Calculated properties

Q: What does DFT-r2SCAN give for an O atom (bonded to 2 In and 2 Zn; to 1 In and 2 Zn without the defect; 3.11 Å from the defect) at an O vacancy (charge 0; the missing O was bonded to 3 In and 1 Zn; nearest metals In at 1.5 Å, In at 2.0 Å, Zn at 2.8 Å, In at 2.8 Å and In at 3.3 Å) in a-InGaZnO<sub>4</sub> (low density, 5.24 g/cc) (remark: such values missed their lab check; a learned potential made the glass)?
A: The ¹⁷O quadrupole coupling C_Q (eQV_zz/h) is 1.18 MHz and the electric field gradient asymmetry parameter is 0.32.